Computed values

With r2SCAN meta-GGA, we obtain for chalcopyrite CuBSe$_{2}$ (+1.5% uniaxial strain along [110]) (remark: without LO-TO splitting) a highest Γ-point phonon frequency of 581 cm^-1. With PET-OMAD-S (machine-learned potential), we obtain for Cs$_{2}$ZnGeCl$_{6}$ [Fm$\bar{3}$m, #225] (remark: without LO-TO splitting) a highest Γ-point phonon frequency of 266 cm^-1. Calculations on Cd5PbS4Se2 [P3m1] with DFT (PBEsol) (remark: without LO-TO splitting) yield a highest Γ-point phonon frequency of 296 cm^-1. Calculations on LuScZnIn [I4/mmm] (-3% biaxial strain in the (110) plane) with PET-MAD-S 1.6 (machine-learned potential) (remark: without LO-TO splitting) yield a highest Γ-point phonon frequency of 205 cm^-1. Calculations on TaZnRhAl [F$\bar{4}$3m, #216] with DFT (PBEsol) (remark: without LO-TO splitting) yield a highest Γ-point phonon frequency of 264 cm^-1. With r2SCAN meta-GGA, we obtain for HfFeIrTl [F$\bar{4}$3m, #216] (remark: without LO-TO splitting) a highest Γ-point phonon frequency of 200 cm^-1. Calculations on Nb$_{2}$W$_{4}$Mo$_{3}$ [P$\bar{3}$m1, #164] with DFT (PBEsol) (remark: without LO-TO splitting) yield a highest Γ-point phonon frequency of 251 cm^-1. With DFT (PBEsol), we obtain for InAu$_{2}$Sb [Pm, #6] (+0.75% uniaxial strain along [010]) (remark: without LO-TO splitting) a highest Γ-point phonon frequency of 141 cm^-1.